{"formula": "rutile tin(IV) oxide", "sg": "P4_2/mnm", "case": "S_O, net spin 1 μB at charge +1 and 0 μB at charge 0", "xc": "HSE06 hybrid DFT", "remark": "one charge is never the lowest (negative U)", "mass-weighted displacement ΔQ between the charge states (+1/0) [amu^½ Å]": 3.28, "largest displacement of an atom between the charge states (+1/0) [Å]": 0.37}
{"formula": "β-trisilicon tetranitride", "case": "nearest-neighbor Si_N–Mg_Si pair, on the N site with 3 Si neighbours at a mean 1.73 Å, net spin 1 μB at charge 0 and 0 μB at charge -1, in a metastable form at charge 0", "xc": "HISS", "remark": "it has rearranged away from the named sites", "mass-weighted displacement ΔQ between the charge states (0/-1) [amu^½ Å]": 2.79, "largest displacement of an atom between the charge states (0/-1) [Å]": 0.46}
{"formula": "4H-carborundum", "sg": "P6_3mc", "case": "nearest-neighbor O_i–Si_C pair, on the quasi-cubic site of C, net spin 1 μB at charge +3 and 0 μB at charge +2", "xc": "HSE06 hybrid DFT", "remark": "one charge is never the lowest (negative U)", "mass-weighted displacement ΔQ between the charge states (+3/+2) [amu^½ Å]": 1.38, "largest displacement of an atom between the charge states (+3/+2) [Å]": 0.18}
{"formula": "O_i near the a-ZrO2/a-Al2O3 interface", "case": "1.5 Å into the amorphous Al2O3 from interface 1, bonded to 1 Al + 3 Zr at charge +2, bonded to 3 Al + 1 Zr at charge -2", "xc": "HSE06 hybrid DFT", "remark": "one site in one model; includes a wider rearrangement of the stack; not converged with the cell's size; this method missed its lab check; includes rebonding", "mass-weighted displacement ΔQ between the charge states (0/-2) [amu^½ Å]": 21.4}